Calculated properties

| compound | symmetry | system | method | remark | result |
|---|---|---|---|---|---|
| sapphire (Al2O3) | - | Mg_i, q = +2, w/o free-carrier scattering, directional avg. | HSE06 (partly with r2SCAN force constants) + T-matrix and Boltzmann transport | the same calculation in r2SCAN missed its lab check on dopants that give free carriers; the defect's scattering is probably a little low | κ_lat(300 K) at a defect concentration of 1×10¹⁷ cm⁻³ 37.3 W m⁻¹ K⁻¹; κ_L at 300 K with 1 × 10¹⁸ defects/cm³ 37.2 W m⁻¹ K⁻¹; lattice thermal conductivity at 300 K for a defect concentration of 1 × 10¹⁹ cm⁻³ 36.4 W m⁻¹ K⁻¹; lattice thermal conductivity κ_L (300 K, 1e20 defects/cm³) 30.7 W m⁻¹ K⁻¹; 300 K lattice thermal conductivity at a defect density of 1E21 cm-3 18.1 W m⁻¹ K⁻¹ |
| β-SiC | - | Pt_Si, 1E20 defects/cc, defect charge +2, free-carrier scattering off | PBEsol (partly with r2SCAN force constants) + T-matrix and Boltzmann transport | the same calculation in r2SCAN missed its lab check on dopants that give free carriers; from a small supercell, whose images affect the defect strongly | lattice thermal conductivity κ_L at 300 K in the mass-only approximation for defect scattering 162 W m⁻¹ K⁻¹ |
| B4 ZnO | - | Ta_Zn, q = +3, w/o free-carrier scattering, directional avg. | PBEsol (partly with r2SCAN force constants) + T-matrix and Boltzmann transport | the same calculation in r2SCAN missed its lab check on dopants that give free carriers; the defect's scattering is probably a little low | κ_lat(300 K) at a defect concentration of 1×10¹⁷ cm⁻³ 46.2 W m⁻¹ K⁻¹; κ_L at 300 K with 1 × 10¹⁸ defects/cm³ 45.0 W m⁻¹ K⁻¹; lattice thermal conductivity at 300 K for a defect concentration of 1 × 10¹⁹ cm⁻³ 37.6 W m⁻¹ K⁻¹; lattice thermal conductivity κ_L (300 K, 1e20 defects/cm³) 19.4 W m⁻¹ K⁻¹; 300 K lattice thermal conductivity at a defect density of 1E21 cm-3 6.26 W m⁻¹ K⁻¹ |
| wurtzite AlN | - | Bi on Al's site, neutral, averaged over directions | r2SCAN + T-matrix and Boltzmann transport | this method missed its lab check | κ_lat(300 K) at a defect concentration of 1×10¹⁷ cm⁻³ 339 W m⁻¹ K⁻¹; κ_L at 300 K with 1 × 10¹⁸ defects/cm³ 316 W m⁻¹ K⁻¹; lattice thermal conductivity at 300 K for a defect concentration of 1 × 10¹⁹ cm⁻³ 237 W m⁻¹ K⁻¹; lattice thermal conductivity κ_L (300 K, 1e20 defects/cm³) 95.9 W m⁻¹ K⁻¹; 300 K lattice thermal conductivity at a defect density of 1E21 cm-3 22.0 W m⁻¹ K⁻¹ |
| c-BN | - | Si_N, defect conc. 1E20/cm3, q = +2, 3 unpaired e⁻, excl. free-carrier scattering | r2SCAN + T-matrix and Boltzmann transport | this method missed its lab check on dopants that give free carriers; the defect's scattering is probably a little low; leaves out scattering by the defect's spin or reorientation | LTC at 300 K with the defect modelled solely by changes in interatomic force constants 466 W m⁻¹ K⁻¹ |
| zinc-blende Ge0.5Si0.5 | - | Mn_Si, ordered structure, neutral charge state, 3 unpaired electrons, defect concentration 1×10²⁰ cm⁻³ | PBEsol (partly with r2SCAN force constants) + T-matrix and Boltzmann transport | the same calculation in r2SCAN missed its lab check; leaves out scattering by the defect's spin or reorientation; rough, as its electronic state depends on the k-points; the real, disordered material conducts heat much less well | LTC at 300 K with a 20 nm boundary MFP 6.37 W m⁻¹ K⁻¹; LTC at 300 K with a 100 nm boundary MFP 11.3 W m⁻¹ K⁻¹; LTC at 300 K with a 1000 nm boundary MFP 16.1 W m⁻¹ K⁻¹ |
| C | Fd-3m | B on C's site, charge -1, no free-carrier scattering, 1e20 defects/cm³ | r2SCAN + T-matrix and Boltzmann transport | this method missed its lab check on dopants that give free carriers | lattice thermal conductivity κ_L at 300 K in the mass-only approximation for defect scattering 2310 W m⁻¹ K⁻¹; LTC at 300 K with the defect modelled solely by changes in interatomic force constants 2030 W m⁻¹ K⁻¹ |
| cubic GaP | - | Sb_Ga, 1E20 defects/cc, defect charge +2, free-carrier scattering off | HSE06 (partly with r2SCAN force constants) + T-matrix and Boltzmann transport | the same calculation in r2SCAN missed its lab check on dopants that give free carriers; the defect's scattering is probably a little low | LTC at 300 K with the defect modelled solely by changes in interatomic force constants 89.5 W m⁻¹ K⁻¹ |
| zinc-blende AlAs | F-43m | F_As, zero net charge, vacancy-interstitial-type complex with fluorine off-center, concentration 1x10^20 cm^-3 | r2SCAN + T-matrix and Boltzmann transport | this method missed its lab check | LTC at 300 K with a 20 nm boundary MFP 6.24 W m⁻¹ K⁻¹; LTC at 300 K with a 100 nm boundary MFP 11.7 W m⁻¹ K⁻¹; LTC at 300 K with a 1000 nm boundary MFP 19.5 W m⁻¹ K⁻¹ |
| ZnInGaO4 | R3m | Nb_Zn, ordered model, q = +3, n_def = 1×10²⁰ cm⁻³, without phonon-carrier scattering | PBEsol (partly with r2SCAN force constants) + T-matrix and Boltzmann transport | the same calculation in r2SCAN missed its lab check on dopants that give free carriers; the defect's scattering is probably a little low; the real, disordered material conducts heat much less well | phonon thermal conductivity normal to the c-axis at 300 K 18.7 W m⁻¹ K⁻¹; phonon thermal conductivity parallel to the c-axis at T = 300 K 13.8 W m⁻¹ K⁻¹ |
| monoclinic ZrO2 | - | F_O, orientation average for 1×10²⁰ defects per cm³ of charge +1 on 3-coordinated O sites, excluding phonon scattering by free carriers | r2SCAN + T-matrix and Boltzmann transport | this method missed its lab check on dopants that give free carriers; the host's anharmonic force constants fit less well than usual | lattice thermal conductivity κ_L at 300 K in the mass-only approximation for defect scattering 10.8 W m⁻¹ K⁻¹ |
| bixbyite In2O3 | Ia-3 | Pd on In's site, S6-symmetric In site, charge +1, no free-carrier scattering, 1e20 defects/cm³ | HSE06 (partly with r2SCAN force constants) + T-matrix and Boltzmann transport | the same calculation in r2SCAN missed its lab check on dopants that give free carriers | lattice thermal conductivity κ_L at 300 K in the mass-only approximation for defect scattering 12.7 W m⁻¹ K⁻¹ |
| corundum-type Ga2O3 | - | Na_Ga, 1E20 defects/cc, defect charge -2, free-carrier scattering off | r2SCAN + T-matrix and Boltzmann transport | this method missed its lab check on dopants that give free carriers; the defect's scattering is probably a little low | phonon thermal conductivity normal to the c-axis at 300 K 14.9 W m⁻¹ K⁻¹; phonon thermal conductivity parallel to the c-axis at T = 300 K 15.8 W m⁻¹ K⁻¹ |
| diamond cubic Si | Fd-3m | Zn on Si's site, charge -2, no free-carrier scattering, 1e20 defects/cm³ | PBEsol (partly with r2SCAN force constants) + T-matrix and Boltzmann transport | the same calculation in r2SCAN missed its lab check on dopants that give free carriers | lattice thermal conductivity κ_L at 300 K in the mass-only approximation for defect scattering 93.2 W m⁻¹ K⁻¹; LTC at 300 K with the defect modelled solely by changes in interatomic force constants 96.2 W m⁻¹ K⁻¹ |
| hexagonal GaN | - | Mo_Ga, charge state +3, free-carrier scattering neglected, defect concentration 1 × 10²⁰ cm⁻³, directionally averaged | r2SCAN + T-matrix and Boltzmann transport | this method missed its lab check on dopants that give free carriers; the defect's scattering is probably a little low | LTC at 300 K with the defect modelled solely by changes in interatomic force constants 127 W m⁻¹ K⁻¹ |
| c-BP | - | Hf_B, 1E20 defects/cm3 of charge +1, Hf relaxes away from the ideal site, phonon scattering by carriers not included | HSE06 (partly with r2SCAN force constants) + T-matrix and Boltzmann transport | the same calculation in r2SCAN missed its lab check on dopants that give free carriers; from a small supercell, whose images affect the defect strongly | LTC at 300 K with a 20 nm boundary MFP 24.1 W m⁻¹ K⁻¹; LTC at 300 K with a 100 nm boundary MFP 46.6 W m⁻¹ K⁻¹; LTC at 300 K with a 1000 nm boundary MFP 65.9 W m⁻¹ K⁻¹ |
| cassiterite (SnO2) | - | Sc_Sn, charge state -1, free-carrier scattering neglected, defect concentration 1 × 10²⁰ cm⁻³, directionally averaged | PBEsol (partly with r2SCAN force constants) + T-matrix and Boltzmann transport | the same calculation in r2SCAN missed its lab check on dopants that give free carriers; the defect's scattering is probably a little low | LTC at 300 K with a 20 nm boundary MFP 10.2 W m⁻¹ K⁻¹; LTC at 300 K with a 100 nm boundary MFP 18.6 W m⁻¹ K⁻¹; LTC at 300 K with a 1000 nm boundary MFP 28.2 W m⁻¹ K⁻¹ |
| β-Si3N4 | P63/m | Ti on Si's site, neutral, 1e20 defects/cm³, averaged over directions | r2SCAN + T-matrix and Boltzmann transport | this method missed its lab check; this method makes the pure crystal's conductivity far too high | LTC at 300 K with a 20 nm boundary MFP 18.9 W m⁻¹ K⁻¹; LTC at 300 K with a 100 nm boundary MFP 37.7 W m⁻¹ K⁻¹; LTC at 300 K with a 1000 nm boundary MFP 68.4 W m⁻¹ K⁻¹ |